SrPt2ZnGa in I-4m2 by r²SCAN => ε_1 at 633 nm -5.7, imaginary permittivity ε″ at 633 nm 13
Pa2CH2 in P-3m1 by r²SCAN => theoretical fundamental gap including spin–orbit effects 0.00 eV
Sc8C2N3 in C2/m by r²SCAN => mean interband ε″ (800–2500 nm) 12
ScAg6Al6 in Immm by r²SCAN => electric field gradient V_zz at Sc -0.90 ×10²¹ V/m², asymmetry parameter η of the Sc EFG tensor 0.39, Sc quadrupolar coupling constant C_Q (absolute value) 4.77 MHz, highest pure quadrupole resonance frequency of scandium 1.01 MHz